Computed values

compound	space group	case	functional	remark	¹¹⁹Sn isotropic hyperfine parameter [MHz]	¹¹⁹Sn dipolar hyperfine coupling T (A∥ = a_iso + 2T) [MHz]
rutile SnO2	P42/mnm, #136	defect pair of gallium on the tin site and antimony on the tin site, charge +1, spin 1/2, about Cs symmetry, nucleus: Sn with 6 O at 2.00 to 2.18 Å, 2.18 Å from the atom with the most spin	r²SCAN on HSE06 geometries	the isotropic part lacks core polarization	126	4.62
wurtzite ZnO	P63mc	Ag on Zn's site next to Sn on Zn's site, charge +2, spin 1/2, about C1 symmetry, nucleus: Sn with 5 O at 1.96 to 2.15 Å, part of the defect, 3.24 Å from the atom with the most spin	PBEsol on HSE06 geometries	the isotropic part lacks core polarization	29.7	0.48